With PBE, we obtain for AlSc3Ga4P8 [Fmm2] (remark: doubtful: it includes the strain energy of another functional's geometry) a formation energy referenced to the P-4m2 phases of GaAlP2 and GaScP2 of 16.81 meV/atom.